Computed values

[DFT (PBEsol)] Al2 Au2 Th1 in I4/mmm: V/N = 20 Å^3/atom
[r2SCAN+rVV10] F2 O4 S1 Sn2 in C2/c (remark: without LO-TO splitting): highest Γ-point phonon frequency = 1192 cm^-1
[HSE06 hybrid DFT] N6 Zn1 in I-42d: theoretical minimum direct band gap = 5.18 eV
[r2SCAN meta-GGA] Au1 Li2 Na1 S2 in Ibam: average electron effective mass = 0.61 m₀
[r2SCAN+rVV10] Br2 Ca1 in P-3m1: magnetic moment per atom = 0.0 Bohr magnetons per atom
[r2SCAN meta-GGA] H1 Na1 in P63/mmc: E_form = -0.3 eV per atom [experiment: H1 Na1 (Fm-3m): formation enthalpy = -56.41 kJ/mol, or -0.2923 eV/atom (298 K)]
[HSE06 hybrid DFT] Se5 Sn3 Tl4 in P1: theoretical electronic band gap = 1.1 eV
[r2SCAN meta-GGA] B2 Ni1 W2 in Immm: mass density = 14.54 g/cm³, energy relative to the most stable decomposition products = -36 meV/atom, cohesive energy per atom = 7.05 eV per atom, DOS at the Fermi level = 0.29 per eV per atom
[HSE06 hybrid DFT] NaOH·H2O in Cc: theoretical electronic band gap = 5.9 eV
[r2SCAN meta-GGA] Cu1 K1 O4 Y2 in P-3m1: mass density = 4.57 g/cm³, energy relative to the most stable decomposition products = 28 meV/atom, cohesive energy per atom = 5.84 eV per atom
[HSE06 hybrid DFT] Al1 As3 Ga2 O12 in C2: magnetic moment per atom = 0.0 Bohr magnetons per atom
[PBEsol, at 300 K with vibrations] N1 Ni1 Y1 in P42/mmc: PBEsol volume at 300 K including vibrational effects = 14.13 Å^3/atom
[r2SCAN meta-GGA] RbGa(SeO4)2 in P321: ion-clamped dielectric constant = 2.76, lowest optical phonon frequency ω_opt(Γ) = -71 cm^-1, highest zone-centre phonon wavenumber with the longitudinal-optical (LO) correction = 976 cm^-1
[an independent-particle absorption spectrum (r2SCAN, shifted to HSE06's gap)] vacancy-ordered double perovskite K2SnBr6 in Fm-3m: photon energy at α = 1 × 10⁴ cm⁻¹ = 2.84 eV, electronic contribution to the relative permittivity at the independent-particle level = 3.41, variation of the optical absorption onset with polarisation = 0.00 eV, theoretical absorption onset relative to the band gap = 0.57 eV
[r2SCAN meta-GGA] Cd1 Hg2 in P6222: magnetic moment per atom = 0.0 Bohr magnetons per atom
[r2SCAN meta-GGA] Cs2 O7 S2 in C2: E_form = -1.8 eV per atom